[HSE] InGaZnO4 (space group P2/m), N on O's site next to Si on Ga's site, Ga and Zn ordered in rows, charge +1, spin 1/2, on the O site with 2 Ga and 2 Zn at a mean 2.03 Å, about C1 symmetry, nucleus: In with 6 O at 2.13 to 2.28 Å, 3.26 Å from the atom with the most spin (remark: the isotropic part lacks core polarization): Fermi contact hyperfine parameter a of ¹¹⁵In = -13.6 MHz, anisotropic ¹¹⁵In hyperfine interaction constant b (A∥ = a + 2b) = -0.30 MHz
[DD-PBE0 on HSE06 geometries] c-In2O3, complex of substitutional nitrogen on the oxygen site and substitutional germanium on the indium site, charge +1, spin 1/2, on the In site with 6 O at a mean 2.18 Å, about C1 symmetry, nucleus: In with 5 O at 2.10 to 2.26 Å and 1 N at 2.50 Å, 2.5 Å from the atom with the most spin (remark: this charge is never the stable one; the isotropic part lacks core polarization): Fermi contact hyperfine parameter a of ¹¹⁵In = -194 MHz, anisotropic ¹¹⁵In hyperfine interaction constant b (A∥ = a + 2b) = 12.8 MHz